Formula & System & Functional & Remark & Zn-F bond length (min) [angstrom] & Zn-F bond length (max) [angstrom] & Zn-O bond length (min) [angstrom] & Zn-O bond length (max) [angstrom] & Substrate–adsorbate bond distance d(Zn–Cl) [angstrom] \\
\hline
fluorinated wurtzite ZnO(10-10) (F coverage 11.9 nm⁻²) & surface Zn atom (bonded to 2 F and 2 O, and to Cl of the adsorbate; 1.3 Å below the adsorbate-free surface's top heavy atom) beside reacted TiCl4 (split into Cl3Ti (on F, O and Zn) and Cl (on Zn)), adsorption density 0.75 nm⁻² & r2SCAN+rVV10 & the surface is metastable, as it has a lower form; other products may be lower & 1.94 & 2.07 & 2.05 & 2.09 & 2.35 \\